DFT results

BaSr2AlO (barium strontium aluminum oxide) (P4/mmm)
functional: PBEsol
polycrystalline transverse sound velocity: 2.384 km s⁻¹
Debye temperature ΘD from the average sound velocity: 259.4 K

BeHg2Te3 (beryllium mercury telluride) (Cmc21)
functional: PBEsol
polycrystalline transverse sound velocity: 1.635 km s⁻¹
Debye temperature ΘD from the average sound velocity: 176.4 K

In2Al3P3S3 (Pmm2)
functional: PBEsol
polycrystalline transverse sound velocity: 2.670 km s⁻¹
Debye temperature ΘD from the average sound velocity: 311.9 K

intermetallic Pd4CuAgSn8 (C2/m)
functional: PET-OMAD-S (machine-learned potential)
polycrystalline transverse sound velocity: 1.662 km s⁻¹
Debye temperature ΘD from the average sound velocity: 202.4 K

intermetallic Ir4MgZnAl2 (I4/mmm)
functional: MACE-MPA-0 (machine-learned potential)
polycrystalline transverse sound velocity: 2.874 km s⁻¹
Debye temperature ΘD from the average sound velocity: 395.5 K

Cr4Ru8Be3Sn (Pm-3m)
functional: LDA
polycrystalline transverse sound velocity: 3.323 km s⁻¹
Debye temperature ΘD from the average sound velocity: 483.3 K

Mn3FeCo4 (Pmm2)
functional: MEAM (force field)
polycrystalline transverse sound velocity: 2.616 km s⁻¹
Debye temperature ΘD from the average sound velocity: 387.7 K

MgCd3AsSe2I (P1)
functional: PET-OMat-S (machine-learned potential)
polycrystalline transverse sound velocity: 1.656 km s⁻¹
Debye temperature ΘD from the average sound velocity: 175.0 K

S7SeZr4 (R3m)
functional: PET-OMAD-S (machine-learned potential)
polycrystalline transverse sound velocity: 2.576 km s⁻¹
Debye temperature ΘD from the average sound velocity: 299.6 K

intermetallic Nb4VMo3Cr16 (P-43m)
functional: PET-OMat-S (machine-learned potential)
polycrystalline transverse sound velocity: 2.506 km s⁻¹
Debye temperature ΘD from the average sound velocity: 354.5 K

Cd2ZnTe3 (C2)
functional: PBEsol
polycrystalline transverse sound velocity: 1.695 km s⁻¹
Debye temperature ΘD from the average sound velocity: 178.3 K

AsMo2P2 (Cm)
functional: PET-OMat-S (machine-learned potential)
polycrystalline transverse sound velocity: 3.454 km s⁻¹
Debye temperature ΘD from the average sound velocity: 449.7 K

In2MgN6Si2Zn (P1)
functional: PET-MAD-S 1.6 (machine-learned potential)
polycrystalline transverse sound velocity: 4.109 km s⁻¹
Debye temperature ΘD from the average sound velocity: 595.5 K

BGaIn4P6 (Cm)
functional: PET-MAD-S 1.6+D3(BJ) (machine-learned potential)
polycrystalline transverse sound velocity: 2.809 km s⁻¹
Debye temperature ΘD from the average sound velocity: 334.3 K

Ca3PBr2Cl (P4/mmm)
functional: PET-OMAD-S (machine-learned potential)
polycrystalline transverse sound velocity: 2.969 km s⁻¹
Debye temperature ΘD from the average sound velocity: 325.6 K

Al4AsInP4 (R3m)
functional: PBEsol
polycrystalline transverse sound velocity: 3.583 km s⁻¹
Debye temperature ΘD from the average sound velocity: 425.1 K

intermetallic Fe4GaAl5 (P4/mmm)
functional: PBEsol
polycrystalline transverse sound velocity: 3.853 km s⁻¹
Debye temperature ΘD from the average sound velocity: 553.3 K

Li2YLuS4 (lithium yttrium lutetium sulfide) (I-4m2)
functional: PET-OMAD-S (machine-learned potential)
polycrystalline transverse sound velocity: 2.818 km s⁻¹
Debye temperature ΘD from the average sound velocity: 347.1 K

Sr5CaSe6 (strontium calcium selenide) (P-62m)
functional: MACE-MPA-0 (machine-learned potential)
polycrystalline transverse sound velocity: 2.382 km s⁻¹
Debye temperature ΘD from the average sound velocity: 251.3 K

As2Ga3N (Cmc21)
functional: r²SCAN
polycrystalline transverse sound velocity: 3.282 km s⁻¹
Debye temperature ΘD from the average sound velocity: 412.4 K

Mo2Rh12SnGe (I4/mmm)
functional: PET-MAD-S 1.6 (machine-learned potential)
polycrystalline transverse sound velocity: 3.048 km s⁻¹
Debye temperature ΘD from the average sound velocity: 418.1 K

intermetallic Pt2Co5Rh3Ni6 (C2)
functional: SevenNet-0 (machine-learned potential)
polycrystalline transverse sound velocity: 2.416 km s⁻¹
Debye temperature ΘD from the average sound velocity: 351.2 K

Ir4Pt2AlCo5 (I4/mmm)
functional: r²SCAN
remark: doubtful
polycrystalline transverse sound velocity: 2.614 km s⁻¹
Debye temperature ΘD from the average sound velocity: 367.8 K

Y5LuRu4Ni2 (I4/mmm)
functional: PET-OMat-S (machine-learned potential)
polycrystalline transverse sound velocity: 2.225 km s⁻¹
Debye temperature ΘD from the average sound velocity: 276.4 K

Zn3CdHg2S6 (zinc cadmium mercury sulfide) (P1)
functional: Stillinger-Weber (force field)
polycrystalline transverse sound velocity: 2.118 km s⁻¹
Debye temperature ΘD from the average sound velocity: 251.6 K

As8HgMg2Si4Zn (Pm)
functional: SevenNet-0 (machine-learned potential)
polycrystalline transverse sound velocity: 1.665 km s⁻¹
Debye temperature ΘD from the average sound velocity: 193.1 K

Mg2Cd2PdPtCu6 (R3m)
functional: PET-OMat-S (machine-learned potential)
polycrystalline transverse sound velocity: 2.164 km s⁻¹
Debye temperature ΘD from the average sound velocity: 291.1 K

Pb4Se3Sn2Te3 (C2/m)
functional: PET-OMAD-S (machine-learned potential)
polycrystalline transverse sound velocity: 1.643 km s⁻¹
Debye temperature ΘD from the average sound velocity: 175.6 K

AsHf4Sb (Cmcm)
functional: PET-MAD-S 1.6 (machine-learned potential)
polycrystalline transverse sound velocity: 1.838 km s⁻¹
Debye temperature ΘD from the average sound velocity: 225.0 K

Ag3Au2In3NiPd6 (Cm)
functional: MACE-MPA-0 (machine-learned potential)
polycrystalline transverse sound velocity: 1.442 km s⁻¹
Debye temperature ΘD from the average sound velocity: 187.2 K

Co3PdPtNi3 (Fmmm)
functional: EAM (force field)
polycrystalline transverse sound velocity: 2.302 km s⁻¹
Debye temperature ΘD from the average sound velocity: 338.0 K

Co2CuFeGe8La4 (Cm)
functional: MACE-MPA-0 (machine-learned potential)
polycrystalline transverse sound velocity: 2.451 km s⁻¹
Debye temperature ΘD from the average sound velocity: 300.3 K